Computed values

Calculations on the reaction AlEt3 → AlEt2* + Et* (AlEt3 = triethylaluminium) at a full inhibitor layer of aniline (bound by aniline → C6H6N* + ½ H2; 2.6 per nm²), less one molecule per cell, on Mo (110), bare (1.54 nm² slab cell, gas phase at 10 Pa) with transition-state theory on rev-vdW-DF2//r²SCAN+rVV10 (remark: not checked against measurements; an unconfirmed saddle; with estimated vibrations) yield an Arrhenius activation energy at 250 °C, relative to the adsorbed state of 0.44 eV, a log10 of the surface reaction rate constant relative to the adsorbed state, k in s⁻¹, T = 250 °C of 8.8, a common logarithm of the rate coefficient for the reverse process (per second) at 250 °C of 9.3 and a log10 of the forward rate per site in s⁻¹ at 250 °C, ignoring the reverse reaction of 4.3.

Calculations on a single Ga interstitial in H-free a-SiOC containing 9% C (q = 0, average of the lowest-energy sites of the cells) with DFT-r2SCAN (remark: not checked against measurements; the glass is a bond-switching model) yield a formation energy with μ_Ga = E(bulk Ga) of 1.51 eV and a solution energy relative to an isolated Ga atom of -1.33 eV.